Computed values

When an isolated Ti⁰–Tc⁰ atom pair (for the lowest-energy unrestricted determinant found) is calculated with scalar-relativistic r2SCAN, the expectation value of S² at a separation of 0.25 Å is 0.77, the expectation value of S² at a separation of 0.3 Å is 0.77, the expectation value of S² at a separation of 0.35 Å is 3.77, the expectation value of S² at a separation of 0.4 Å is 3.76, the expectation value of S² at a separation of 0.45 Å is 0.76 and the expectation value of S² at a separation of 0.5 Å is 0.75.

When an isolated Be⁰–Sc⁰ atom pair (for the lowest-energy unrestricted determinant found) is calculated with scalar-relativistic r2SCAN, the expectation value of S² at a separation of 0.3 Å is 0.75, the expectation value of S² at a separation of 0.35 Å is 0.75, the expectation value of S² at a separation of 0.4 Å is 0.75, the expectation value of S² at a separation of 0.45 Å is 0.75, the expectation value of S² at a separation of 0.5 Å is 0.75 and the expectation value of S² at a separation of 0.6 Å is 0.76.

We ran scalar-relativistic r2SCAN on an isolated pair of neutral Ne and Na atoms (lowest electronic state found, spin-unrestricted) and found that its expectation value of S² at a separation of 1.4 Å is 0.75, its expectation value of S² at a separation of 1.5 Å is 0.75, its expectation value of S² at a separation of 1.6 Å is 0.75, its expectation value of S² at a separation of 1.8 Å is 0.75, its expectation value of S² at a separation of 2 Å is 0.75 and its expectation value of S² at a separation of 2.2 Å is 0.75.

We ran scalar-relativistic r2SCAN on an isolated Cu⁰–Ga⁰ atom pair (for the lowest-energy unrestricted determinant found) and found that its expectation value of S² at a separation of 0.25 Å is 2.00, its expectation value of S² at a separation of 0.3 Å is 2.00, its expectation value of S² at a separation of 0.35 Å is 2.00, its expectation value of S² at a separation of 0.4 Å is 2.00, its expectation value of S² at a separation of 0.45 Å is 2.00 and its expectation value of S² at a separation of 0.5 Å is 2.01.

We ran scalar-relativistic r2SCAN on an isolated Ir⁰–Bi⁰ atom pair (for the lowest-energy unrestricted determinant found) and found that its expectation value of S² at a separation of 0.45 Å is 2.00, its expectation value of S² at a separation of 0.5 Å is 1.00, its expectation value of S² at a separation of 0.6 Å is 2.01, its expectation value of S² at a separation of 0.7 Å is 2.01, its expectation value of S² at a separation of 0.8 Å is 2.01 and its expectation value of S² at a separation of 0.9 Å is 2.01.

When an isolated S⁰–Hg⁰ atom pair (for the lowest-energy unrestricted determinant found) is calculated with scalar-relativistic r2SCAN, the expectation value of S² at a separation of 2.2 Å is 0.00 and the expectation value of S² at a separation of 2.4 Å is 2.02.

When an isolated C⁰–Mo⁰ atom pair (for the lowest-energy unrestricted determinant found) is calculated with scalar-relativistic r2SCAN, the expectation value of S² at a separation of 0.125 Å is 0.00, the expectation value of S² at a separation of 0.15 Å is 0.00, the expectation value of S² at a separation of 0.2 Å is 0.00, the expectation value of S² at a separation of 0.25 Å is 0.00, the expectation value of S² at a separation of 0.3 Å is 0.00 and the expectation value of S² at a separation of 0.35 Å is 0.00.

We ran scalar-relativistic r2SCAN on an isolated Cl⁰–W⁰ atom pair (for the lowest-energy unrestricted determinant found) and found that its expectation value of S² at a separation of 1.3 Å is 0.75, its expectation value of S² at a separation of 1.4 Å is 0.75, its expectation value of S² at a separation of 1.5 Å is 3.77, its expectation value of S² at a separation of 1.6 Å is 3.77, its expectation value of S² at a separation of 1.8 Å is 8.76 and its expectation value of S² at a separation of 2 Å is 8.76.

We ran scalar-relativistic r2SCAN on an isolated Al⁰–K⁰ atom pair (for the lowest-energy unrestricted determinant found) and found that its expectation value of S² at a separation of 1.5 Å is 2.05, its expectation value of S² at a separation of 1.6 Å is 2.05, its expectation value of S² at a separation of 1.8 Å is 2.05, its expectation value of S² at a separation of 2 Å is 2.05, its expectation value of S² at a separation of 2.2 Å is 2.04 and its expectation value of S² at a separation of 2.4 Å is 2.03.

When an isolated Li⁰–Ir⁰ atom pair (for the lowest-energy unrestricted determinant found) is calculated with scalar-relativistic r2SCAN, the expectation value of S² at a separation of 0.4 Å is 0.00, the expectation value of S² at a separation of 0.45 Å is 0.00, the expectation value of S² at a separation of 0.5 Å is 0.00, the expectation value of S² at a separation of 0.6 Å is 0.00, the expectation value of S² at a separation of 0.7 Å is 0.00 and the expectation value of S² at a separation of 0.8 Å is 0.00.

We ran scalar-relativistic r2SCAN on an isolated S⁰–Ca⁰ atom pair (for the lowest-energy unrestricted determinant found) and found that its expectation value of S² at a separation of 0.45 Å is 2.00, its expectation value of S² at a separation of 0.5 Å is 2.01, its expectation value of S² at a separation of 0.6 Å is 2.01, its expectation value of S² at a separation of 0.7 Å is 6.01, its expectation value of S² at a separation of 0.8 Å is 2.37 and its expectation value of S² at a separation of 0.9 Å is 2.01.

We ran scalar-relativistic r2SCAN on an isolated Zr⁰–Au⁰ atom pair (for the lowest-energy unrestricted determinant found) and found that its expectation value of S² at a separation of 0.8 Å is 0.77, its expectation value of S² at a separation of 0.9 Å is 3.77, its expectation value of S² at a separation of 1 Å is 3.77, its expectation value of S² at a separation of 1.1 Å is 3.77, its expectation value of S² at a separation of 1.2 Å is 3.77 and its expectation value of S² at a separation of 1.3 Å is 3.76.

When an isolated Kr⁰–La⁰ atom pair (for the lowest-energy unrestricted determinant found) is calculated with scalar-relativistic r2SCAN, the expectation value of S² at a separation of 0.8 Å is 0.76, the expectation value of S² at a separation of 0.9 Å is 0.76, the expectation value of S² at a separation of 1 Å is 0.76, the expectation value of S² at a separation of 1.1 Å is 0.77, the expectation value of S² at a separation of 1.2 Å is 3.76 and the expectation value of S² at a separation of 1.3 Å is 0.85.

We ran scalar-relativistic r2SCAN on an isolated Li⁰–Mn⁰ atom pair (for the lowest-energy unrestricted determinant found) and found that its expectation value of S² at a separation of 0.7 Å is 1.00, its expectation value of S² at a separation of 0.8 Å is 1.00, its expectation value of S² at a separation of 0.9 Å is 1.00, its expectation value of S² at a separation of 1 Å is 2.08, its expectation value of S² at a separation of 1.1 Å is 2.21 and its expectation value of S² at a separation of 1.2 Å is 2.43.

When an isolated pair of neutral Li and Ti atoms (lowest electronic state found, spin-unrestricted) is calculated with scalar-relativistic r2SCAN, the expectation value of S² at a separation of 0.07 Å is 8.76, the expectation value of S² at a separation of 0.1 Å is 8.75, the expectation value of S² at a separation of 0.125 Å is 8.75, the expectation value of S² at a separation of 0.15 Å is 0.75, the expectation value of S² at a separation of 0.2 Å is 0.75 and the expectation value of S² at a separation of 0.25 Å is 0.75.

When an isolated pair of neutral He and Ga atoms (lowest electronic state found, spin-unrestricted) is calculated with scalar-relativistic r2SCAN, the expectation value of S² at a separation of 0.3 Å is 3.75, the expectation value of S² at a separation of 0.35 Å is 3.75, the expectation value of S² at a separation of 0.4 Å is 3.75, the expectation value of S² at a separation of 0.45 Å is 3.75, the expectation value of S² at a separation of 0.5 Å is 3.75 and the expectation value of S² at a separation of 0.6 Å is 0.76.

We ran scalar-relativistic r2SCAN on an isolated Ne⁰–Fe⁰ atom pair (for the lowest-energy unrestricted determinant found) and found that its expectation value of S² at a separation of 0.45 Å is 2.10, its expectation value of S² at a separation of 0.5 Å is 2.10, its expectation value of S² at a separation of 0.6 Å is 2.06, its expectation value of S² at a separation of 0.7 Å is 2.02, its expectation value of S² at a separation of 0.8 Å is 2.00 and its expectation value of S² at a separation of 0.9 Å is 2.01.

We ran scalar-relativistic r2SCAN on an isolated Zn⁰–Br⁰ atom pair (for the lowest-energy unrestricted determinant found) and found that its expectation value of S² at a separation of 2 Å is 0.75 and its expectation value of S² at a separation of 2.2 Å is 0.75.

When an isolated Zr⁰–Tl⁰ atom pair (for the lowest-energy unrestricted determinant found) is calculated with scalar-relativistic r2SCAN, the expectation value of S² at a separation of 0.8 Å is 3.76, the expectation value of S² at a separation of 0.9 Å is 3.76, the expectation value of S² at a separation of 1 Å is 3.76, the expectation value of S² at a separation of 1.1 Å is 3.76, the expectation value of S² at a separation of 1.2 Å is 3.76 and the expectation value of S² at a separation of 1.3 Å is 8.76.

We ran scalar-relativistic r2SCAN on an isolated K⁰–Rh⁰ atom pair (for the lowest-energy unrestricted determinant found) and found that its expectation value of S² at a separation of 2 Å is 0.06 and its expectation value of S² at a separation of 2.2 Å is 2.01.

When an isolated Mo⁰–Ir⁰ atom pair (for the lowest-energy unrestricted determinant found) is calculated with scalar-relativistic r2SCAN, the expectation value of S² at a separation of 0.35 Å is 1.76, the expectation value of S² at a separation of 0.4 Å is 0.97, the expectation value of S² at a separation of 0.45 Å is 3.77, the expectation value of S² at a separation of 0.5 Å is 8.75, the expectation value of S² at a separation of 0.6 Å is 8.75 and the expectation value of S² at a separation of 0.7 Å is 8.75.

When an isolated Cd⁰–Pt⁰ atom pair (for the lowest-energy unrestricted determinant found) is calculated with scalar-relativistic r2SCAN, the expectation value of S² at a separation of 1.5 Å is 0.00, the expectation value of S² at a separation of 1.6 Å is 0.00, the expectation value of S² at a separation of 1.8 Å is 0.00, the expectation value of S² at a separation of 2 Å is 0.00, the expectation value of S² at a separation of 2.2 Å is 0.12 and the expectation value of S² at a separation of 2.4 Å is 0.47.

When an isolated Ga⁰–Te⁰ atom pair (for the lowest-energy unrestricted determinant found) is calculated with scalar-relativistic r2SCAN (remark: the basis may hold a barely bound electron too tightly), the expectation value of S² at a separation of 0.4 Å is 0.75.

We ran scalar-relativistic r2SCAN on an isolated pair of neutral B and Tc atoms (lowest electronic state found, spin-unrestricted) and found that its expectation value of S² at a separation of 1.5 Å is 2.35.

When an isolated Be⁰–W⁰ atom pair (for the lowest-energy unrestricted determinant found) is calculated with scalar-relativistic r2SCAN, the expectation value of S² at a separation of 1 Å is 2.09, the expectation value of S² at a separation of 1.1 Å is 2.13, the expectation value of S² at a separation of 1.2 Å is 2.20, the expectation value of S² at a separation of 1.3 Å is 2.13, the expectation value of S² at a separation of 1.4 Å is 2.15 and the expectation value of S² at a separation of 1.5 Å is 2.14.

We ran scalar-relativistic r2SCAN on an isolated Mg⁰–Rh⁰ atom pair (for the lowest-energy unrestricted determinant found) and found that its expectation value of S² at a separation of 0.2 Å is 3.75, its expectation value of S² at a separation of 0.25 Å is 3.75, its expectation value of S² at a separation of 0.3 Å is 3.75, its expectation value of S² at a separation of 0.35 Å is 3.75, its expectation value of S² at a separation of 0.4 Å is 0.75 and its expectation value of S² at a separation of 0.45 Å is 0.76.

We ran scalar-relativistic r2SCAN on an isolated B⁰–La⁰ atom pair (for the lowest-energy unrestricted determinant found) and found that its expectation value of S² at a separation of 0.45 Å is 0.00, its expectation value of S² at a separation of 0.5 Å is 0.38, its expectation value of S² at a separation of 0.6 Å is 2.01, its expectation value of S² at a separation of 0.7 Å is 0.00, its expectation value of S² at a separation of 0.8 Å is 0.00 and its expectation value of S² at a separation of 0.9 Å is 0.00.

We ran scalar-relativistic r2SCAN on an isolated He⁰–Ar⁰ atom pair (for the lowest-energy unrestricted determinant found) and found that its expectation value of S² at a separation of 0.6 Å is 0.00, its expectation value of S² at a separation of 0.7 Å is 0.04, its expectation value of S² at a separation of 0.8 Å is 0.45, its expectation value of S² at a separation of 0.9 Å is 0.20, its expectation value of S² at a separation of 1 Å is 0.00 and its expectation value of S² at a separation of 1.1 Å is 0.00.

When an isolated pair of neutral B and Rb atoms (lowest electronic state found, spin-unrestricted) is calculated with scalar-relativistic r2SCAN, the expectation value of S² at a separation of 0.9 Å is 2.01, the expectation value of S² at a separation of 1 Å is 2.02, the expectation value of S² at a separation of 1.1 Å is 2.02, the expectation value of S² at a separation of 1.2 Å is 2.02, the expectation value of S² at a separation of 1.3 Å is 2.03 and the expectation value of S² at a separation of 1.4 Å is 2.03.

We ran scalar-relativistic r2SCAN on an isolated Be⁰–Ne⁰ atom pair (for the lowest-energy unrestricted determinant found) and found that its expectation value of S² at a separation of 2 Å is 0.00, its expectation value of S² at a separation of 2.2 Å is 0.00, its expectation value of S² at a separation of 2.4 Å is 0.00, its expectation value of S² at a separation of 2.6 Å is 0.00, its expectation value of S² at a separation of 2.8 Å is 0.00 and its expectation value of S² at a separation of 3 Å is 0.00.

When an isolated Ti⁰–Sr⁰ atom pair (for the lowest-energy unrestricted determinant found) is calculated with scalar-relativistic r2SCAN, the expectation value of S² at a separation of 0.25 Å is 0.05, the expectation value of S² at a separation of 0.3 Å is 6.00, the expectation value of S² at a separation of 0.35 Å is 2.01, the expectation value of S² at a separation of 0.4 Å is 2.05, the expectation value of S² at a separation of 0.45 Å is 2.05 and the expectation value of S² at a separation of 0.5 Å is 2.05.

We ran scalar-relativistic r2SCAN on an isolated Kr⁰–Ru⁰ atom pair (for the lowest-energy unrestricted determinant found) and found that its expectation value of S² at a separation of 1.4 Å is 2.01, its expectation value of S² at a separation of 1.5 Å is 2.01, its expectation value of S² at a separation of 1.6 Å is 2.01, its expectation value of S² at a separation of 1.8 Å is 2.01, its expectation value of S² at a separation of 2 Å is 2.01 and its expectation value of S² at a separation of 2.2 Å is 2.02.